First-principles data

Ca2Cu2AsP [P-6m2]
functional: DFT-HSE06
theoretical Eg: 0.44 eV

monoclinic BaCa2GeBr8 [P2/m]
functional: DFT-HSE06
theoretical Eg: 3.99 eV

orthorhombic PtGeTe [Pca21]
functional: DFT-r2SCAN
theoretical Eg: 0.19 eV

CsK2IrH6 [Fm-3m]
functional: DFT-HSE06
theoretical Eg: 4.72 eV